* w-AlN:Y with Y at 41.7% of cation sites, zero stress, single Al28Y20N48 SQS, homogeneous polarization switching via the nonpolar h-BN-like phase: r²SCAN+rVV10 (remark: not checked against measurements) ΔE_sw (switching barrier) 158.2 meV per formula unit, energy of the switched state relative to the initial state, with the dopant sites unchanged -9.2 meV per formula unit
* self-diffusion of Ir along the fcc Ir Σ9[1-10](221) STGB: RPBE (remark: the same calculation in r2SCAN missed its lab check) activation energy for diffusion along [1-10] (including any defect formation energy) 2.57 eV, activation energy for diffusion along [11-4] (including any defect formation energy) 2.67 eV, activation energy difference relative to bulk diffusion, along the easiest direction -1.50 eV
* ionizing collision of an electron with a free AsHF molecule producing AsH + F⁺ + 2e: PBE0-D3(BJ)//ωB97X-D3(BJ) (remark: not checked against measurements) reaction threshold energy from thermochemistry at 0 K 21.57 eV
* an isolated pair of neutral Kr and Pb atoms, lowest electronic state found, head-on collision, by centre-of-mass energy: scalar-relativistic LDA (remark: not checked against measurements) turning-point distance for a collision energy of 300 eV 0.973 Å, turning-point distance for a collision energy of 1000 eV 0.721 Å, turning-point distance for a collision energy of 3000 eV 0.523 Å
* gas-phase reaction PtCl2(CO)2 → PtCl(CO)2 + Cl: CCSD(T)//PBE0-D3(BJ) (remark: not checked against measurements) 298 K enthalpy of reaction 323.3 kJ/mol
* wurtzite AlN with Sc on an Al site paired with a vacant N site at the 180° domain wall on (21-30), IDB* domain wall, kink-to-kink distance 2½ cells, step carried by the kinks already present, charge +1, two-site defect at (0.333, 0.667, 0) and (-0.333, 0.333, 0) of the nonpolar parent unit cell, planar defect density of 1 per 82 Å² of wall: r²SCAN+rVV10 shortest scandium bond at the most stable domain-wall position 2.00 Å, Bader atomic charge of Sc in the minimum-energy configuration at the domain wall 1.80 e, shortest Sc bond length in the preferred domain 2.01 Å, Bader charge on Sc in the energetically favored domain 1.80 e
* polar orthorhombic (Pca21) Hf0.5Zr0.5O2 with B on 6.25% of the cation sites and compensating vacancies on 1.56% of the O sites, zero stress, single Hf15Zr15B2O63 SQS, single domain, axis 1 ∥ long axis, axis 3 ∥ P (fluorite reference): r²SCAN (remark: not checked against measurements; uncertain, as one strain is very soft) piezoelectric tensor component d33 -1.7 pm/V, piezoelectric tensor component d31 -2.9 pm/V, piezoelectric tensor component d32 -1.9 pm/V, piezoelectric tensor component d15 -2.4 pm/V, piezoelectric tensor component d24 7.5 pm/V
* amorphous InGaZnO4 of low density (4.75 g/cm³), In atom (bonded to 5 O; 3.44 Å from the defect) at interstitial H (charge -1; as a hydroxyl; nearest metals Ga at 2.5 Å, Zn at 2.7 Å, In at 2.8 Å, In at 3.1 Å and In at 3.1 Å): r²SCAN (remark: such values missed their lab check, which had only other elements; a learned potential made the glass; metals trap two of the electrons, and in HSE06 such forms are almost never as stable as charge +1; includes a lasting rearrangement of the glass) ¹¹⁵In C_Q 367 MHz, quadrupole asymmetry parameter η 0.13
* hafnium(IV) oxide in Pca21, F substituting for O paired with F substituting for O, most favourable atomic arrangement for each defect charge: DD-r²SCAN (remark: the pair may not be bound; not checked against measurements) lowest principal value of the elastic dipole tensor for q = +2, E_F = E_VBM (positive = expansive) -4.0 eV, intermediate principal component of the defect elastic dipole in charge state +2, Fermi energy at the valence-band maximum, positive for a defect that expands the host 1.4 eV, highest principal component of the elastic dipole tensor, P_max (charge state +2, Fermi level at the valence band maximum, positive for expansion of the host) 7.1 eV
* amorphous In-Ga-Zn oxide (In:Ga:Zn = 1:2:1), O atom (bonded to 1 In, 1 Ga and 2 Zn at 1.88 to 2.35 Å), defect-free, quenched sample 3: r²SCAN with semicore states (remark: such values missed their lab check; a learned potential made the glass) ¹⁷O C_Q 1.60 MHz
* shorted MFM stack of IrAl(110)/o-ZrO2(001) (Pca21)/IrAl(110), 8 cation layers thick, CsCl-type IrAl strained to match the film, abrupt interfaces, single domain, polarization referenced to cubic fluorite: PBEsol with a finer k-mesh on r²SCAN+rVV10 geometries (remark: the same calculation in HSE06 missed its lab check; sensitive to the k-mesh) Schottky barrier for electrons Φ_Bn (P away from the contact) 1.66 eV, electron barrier Φ_e at the interface with positive bound polarization charge 1.69 eV, depth of the valence-band maximum below the electrode Fermi level (P away from the interface) 2.20 eV, hole SBH at the interface on the head side of the polarization vector 2.16 eV
* rutile TiO2 with 2 Al for Ti and 1 O vacancy in 16 formula units, lowest arrangement found, (001) film at -1% biaxial strain, space group Cm, the ideal rutile cell's axes a ≤ b: GGA-PBEsol (remark: the same calculation in r2SCAN+rVV10 missed its lab check; the rutile cell can't hold a distortion that may lower it; functionals disagree on whether it's polar; the cell is polar, so this may be a frozen ferroelectric's response; r2SCAN+rVV10 missed a lab check of how strain shifts anatase's soft mode; undoped rutile TiO2 comes out much too soft) soft TO mode frequency for E ∥ a 77 cm^-1, b-axis soft-mode frequency 77 cm^-1, wavenumber of the soft transverse optical phonon polarised along c 43 cm^-1, soft-mode fraction of the ionic dielectric constant along a 0.41, soft-mode fraction of the ionic dielectric constant along b 0.41, soft-mode dielectric strength normalised to the sum over all polar phonons (E ∥ c) 0.87